DFT results

r²SCAN run on interstitial O in amorphous In-Zn oxide (In:Zn = 5:1), charge 0, as a peroxide ion, with O bonded to Zn at 2.02 Å, Zn at 2.04 Å, In at 2.26 Å, and O bonded to In at 2.14 Å, In at 2.15 Å (remark: a learned potential made the glass) finished: interatomic distance in the O–O bond = 1.474 Å, highest harmonic frequency from a partial Hessian of the defect atoms only = 898 cm⁻¹, average partial charge of that oxygen from Bader analysis = -0.70 e
r²SCAN run on intact O2 molecule in the interstitial space of amorphous In–Ga–Zn oxide (In/Ga/Zn = 2/1/3), charge -1, as a superoxide ion, with O bonded to In at 2.34 Å, and O bonded to Zn at 2.18 Å, Zn at 2.47 Å (remark: a learned potential made the glass) finished: interatomic distance in the O–O bond = 1.338 Å, highest harmonic frequency from a partial Hessian of the defect atoms only = 1116 cm⁻¹, average partial charge of that oxygen from Bader analysis = -0.42 e